Simulation summary

Within HSE06, TiGa13Al2As16 in R3, #146 is found to have a calculated energy of the lowest unoccupied state relative to the highest occupied state of 0.566 eV and a largest local magnetic moment (spin contribution) of 0.893 μB.
A neutral In self-interstitial in In6AlAs5Sb2 in P1, #1 (28-atom cell) was studied in PBEsol, where its calculated energy of the lowest unoccupied state relative to the highest occupied state equals 0.000 eV.
Within r²SCANh, a neutral N vacancy defect in CoCNO2H5Cl2 in C2/c, #15 (48-atom cell) is found to have a calculated energy of the lowest unoccupied state relative to the highest occupied state of 0.587 eV, a net spin magnetisation per cell of 11 μB and a largest local magnetic moment (spin contribution) of 2.692 μB.
Within LDA, a neutral As vacancy defect (site 2 of 6) in Ga3Al2BAs6 in P3m1, #156 (48-atom cell) (remark: doubtful: the moment doesn't fit the electron count, so bands are partly filled on this k-mesh) is found to have a calculated energy of the lowest unoccupied state relative to the highest occupied state of 0.000 eV.
Bi substituting for Se (3-fold site) in TiSe5 in Cmcm, #63 (5% Bi) was studied in r²SCAN+D3(BJ), where its calculated energy of the lowest unoccupied state relative to the highest occupied state equals 0.000 eV.
Within PBE0, a neutral Na vacancy defect in NaLaCoWO6 in P21/m, #11 (40-atom cell) is found to have a calculated energy of the lowest unoccupied state relative to the highest occupied state of 1.679 eV, a net spin magnetisation per cell of 13 μB and a largest local magnetic moment (spin contribution) of 3.198 μB.
Sb2Se in P-3m1, #164 was studied in r²SCAN+rVV10, where its calculated energy of the lowest unoccupied state relative to the highest occupied state equals 0.000 eV.
BiSb11Te12 in P-3m1, #164 (middle pair) was studied in r²SCANh (remark: doubtful), where its calculated energy of the lowest unoccupied state relative to the highest occupied state equals 0.131 eV.
Cu substituting for Cr in C40 CrSi2 in P6222 (1 in 9) was studied in PBEsol, where its calculated energy of the lowest unoccupied state relative to the highest occupied state equals 0.000 eV.
Within OFR2, BiIn3Sb2Te9 in P1 is found to have a calculated energy of the lowest unoccupied state relative to the highest occupied state of 0.156 eV.
A neutral In vacancy defect (site 2 of 2) in In2Al5P4As3 in R3m, #160 (42-atom cell) was studied in HSE06, where its calculated energy of the lowest unoccupied state relative to the highest occupied state equals 0.000 eV.
Ge substituting for Ga (site 1 of 3) in In3Ga3Al2Sb8 in Cm, #8 (1 in 9) was studied in HSE06, where its calculated energy of the lowest unoccupied state relative to the highest occupied state equals 0.000 eV.
Sn substituting for Bi (site 1 of 4) in Bi8Te3 in R-3m, #166 (4.17% Sn) was studied in HSE06, where its calculated energy of the lowest unoccupied state relative to the highest occupied state equals 0.000 eV.
A neutral Mn self-interstitial in manganese antimonate in P-31m, #162 (27-atom cell) was studied in PBEsol, where its calculated energy of the lowest unoccupied state relative to the highest occupied state equals 0.049 eV.
A neutral Sn interstitial in Sn3Ge5Se3Te5 in Pm (32-atom cell) was studied in optB88-vdW, where its calculated energy of the lowest unoccupied state relative to the highest occupied state equals 0.000 eV.
Ir substituting for Pd in Zr2TiPdNi3As4 in Pm, #6 (1 in 4) was studied in r²SCAN+rVV10, where its calculated energy of the lowest unoccupied state relative to the highest occupied state equals 0.000 eV.
Within DD-r²SCANH, Hg substituting for Al in TiAuAl in F-43m, #216 (1 in 8) is found to have a calculated energy of the lowest unoccupied state relative to the highest occupied state of 0.000 eV.
Within HSE06, Ag substituting for Se (site 2 of 3) in hafnium triselenide in P21/m, #11 (1 in 24) is found to have a calculated energy of the lowest unoccupied state relative to the highest occupied state of 0.000 eV.
P substituting for O in LiH2OCl in Pmma, #51 (1 in 8) was studied in HSE06, where its calculated energy of the lowest unoccupied state relative to the highest occupied state equals 2.739 eV, its net spin magnetisation per cell equals 1 μB and its largest local magnetic moment (spin contribution) equals 0.403 μB.
Within HSE06, Mg6Cd15Sb2Te19 in Cm, #8 (close pair) is found to have a calculated energy of the lowest unoccupied state relative to the highest occupied state of 1.284 eV.
I substituting for Se (site 4 of 6) in CaAsSe3 in P1, #1 (1 in 18) was studied in HSE06, where its calculated energy of the lowest unoccupied state relative to the highest occupied state equals 0.000 eV.
Within GW (G0W0@HSE06), Au substituting for Ag (site 2 of 2) in LiAg2SbSe4 in I-4, #82 (1 in 8) is found to have a calculated energy of the lowest unoccupied state relative to the highest occupied state of 1.058 eV.
Ir substituting for Zr in reidite (zirconium silicate) in I41/a, #88 (1 in 8) was studied in HSE12s, where its calculated energy of the lowest unoccupied state relative to the highest occupied state equals 2.438 eV, its net spin magnetisation per cell equals 1 μB and its largest local magnetic moment (spin contribution) equals 0.619 μB.
Within PBEsol, Si substituting for Ga (next to 4 Sb) in Ga6AsSb5 in C2, #5 (1 in 24) is found to have a calculated energy of the lowest unoccupied state relative to the highest occupied state of 0.000 eV.
Within optB86b-vdW, Bi substituting for Ge in SrMgGe in Pnma, #62 (1 in 8) is found to have a calculated energy of the lowest unoccupied state relative to the highest occupied state of 0.000 eV.
Within r²SCAN0, a neutral vanadium vacancy defect (next to 6 O) in MgV3O4F4 in Pm, #6 (24-atom cell) is found to have a calculated energy of the lowest unoccupied state relative to the highest occupied state of 2.464 eV, a net spin magnetisation per cell of 5 μB and a largest local magnetic moment (spin contribution) of 1.097 μB.
Within vdW-DF3-opt2, As substituting for O in cubic spinel zinc gallate (1 in 16) is found to have a calculated energy of the lowest unoccupied state relative to the highest occupied state of 0.000 eV.
Within HSE06, In substituting for Pb in Rb2PbO3 in Pnma, #62 (1 in 4) is found to have a calculated energy of the lowest unoccupied state relative to the highest occupied state of 1.422 eV, a net spin magnetisation per cell of 1 μB and a largest local magnetic moment (spin contribution) of 0.877 μB.
Within AM05, a neutral O vacancy defect in Sr5Cu2O8 in I4/mmm, #139 (45-atom cell) is found to have a calculated energy of the lowest unoccupied state relative to the highest occupied state of 0.000 eV.
Within r2SCAN, a neutral Sb vacancy defect (site 4 of 5) in In8As3Sb5 in R3m, #160 (48-atom cell) is found to have a calculated energy of the lowest unoccupied state relative to the highest occupied state of 0.000 eV.
Bi substituting for Cd in chalcopyrite cadmium silicon arsenide (25% Bi) was studied in HLE17, where its calculated energy of the lowest unoccupied state relative to the highest occupied state equals 0.000 eV.
Within HSE06, Ga substituting for Hg in Cu2HgSiSe2Te2 in Fmm2 (1 in 4) is found to have a calculated energy of the lowest unoccupied state relative to the highest occupied state of 0.000 eV.